Simulation summary

Calculations on a Si dangling bond (backed by three O) with B in place of the Si (charge 0; 4.1 Å into the amorphous SiO2 from the interface; nearest its centre are B at 0.0 Å, O at 1.4 Å and O at 1.4 Å) in a stack of SiO2/Si0.75Ge0.25(110) system with the in-plane lattice parameter fixed to that of Si with PBEsol on HSE06 geometries (remark: atoms' shifts narrowly missed their lab check; one small model of the interface) yield an initial-state shift in the 1s binding energy of one oxygen atom caused by the defect centered 4.0 Å away of -0.01 eV.
With PBEsol on HSE06 geometries, we obtain for Sn on Ga's site with added H (charge 0; 1.1 Å into the amorphous InGa3Zn2O8 from the interface; nearest its centre are O at 1.1 Å, H at 1.9 Å and Sn at 1.9 Å) in a stack of amorphous Al2O3 on amorphous InGa3Zn2O8 (remark: atoms' shifts narrowly missed their lab check; one small model of the interface) a defect-induced chemical shift of the oxygen 1s binding energy (initial state, one atom, higher-valued of 2 environments at 2.7 Å from the defect centre) of 0.04 eV, an initial-state shift in the 2p binding energy of one aluminum atom caused by the defect centered 3.0 Å away of -0.03 eV, an average initial-state O 1s BE shift due to the defect for 2 atoms 3.2 Å from its center of -0.10 eV, an initial-state shift in the 2p binding energy of one aluminum atom caused by the defect centered 3.2 Å away of -0.07 eV, a defect-induced O 1s XPS binding energy shift in the initial-state approximation for the one atom of the lower-valued of 2 types located 3.4 Å from the center of the defect of -0.15 eV and a defect-induced chemical shift of the oxygen 1s binding energy (initial state, one atom, higher-valued of 2 environments at 3.4 Å from the defect centre) of 0.01 eV.